Computed values

Li$_2$PNbS$_6$ (#146), +1% uniaxial strain along [1-100] by optB88-vdW (remark: doubtful) => direction-averaged hole mass m$_h$ (harmonic mean) 1.389 m₀
Sn$_3$SSe$_5$ (#156) by rev-vdW-DF2 => direction-averaged hole mass m$_h$ (harmonic mean) 0.664 m₀
InPS$_3$ (#12), on the lattice of AgPS3 by GGA-PBE => direction-averaged hole mass m$_h$ (harmonic mean) 1.059 m₀
MoWS$_2$Se$_2$ (#164), -1% uniaxial strain along [1-100] by GGA-PBEsol => direction-averaged hole mass m$_h$ (harmonic mean) 1.140 m₀
tetragonal lanthanum oxychloride (#129), +4.5% biaxial strain in the (100) plane, other dimensions held by PBEsol+D3(BJ) (remark: doubtful) => direction-averaged hole mass m$_h$ (harmonic mean) 1.037 m₀
silica (#15), +1.6% uniaxial strain along [001], other dimensions held by GGA-PBEsol (remark: doubtful) => direction-averaged hole mass m$_h$ (harmonic mean) 2.340 m₀
barium indate (#46), +1% uniaxial strain along [100] by GGA-PBEsol (remark: doubtful) => direction-averaged hole mass m$_h$ (harmonic mean) 0.704 m₀
anti-K2NiF4-type Sr$_4$Sb$_2$O by WC => direction-averaged hole mass m$_h$ (harmonic mean) 0.265 m₀
SnSiO$_4$ (#164) by GGA-PBE => direction-averaged hole mass m$_h$ (harmonic mean) 2.156 m₀
Na2Cu2WO6 (C2/m) by GGA-PBEsol (remark: doubtful) => direction-averaged hole mass m$_h$ (harmonic mean) 4.297 m₀
Al$_3$ScB$_2$N$_6$ (#156) by GGA-PBE => direction-averaged hole mass m$_h$ (harmonic mean) 0.771 m₀
tsumgallite (HGaO$_2$), +1.5% uniaxial strain along [010] by r²SCAN => direction-averaged hole mass m$_h$ (harmonic mean) 2.664 m₀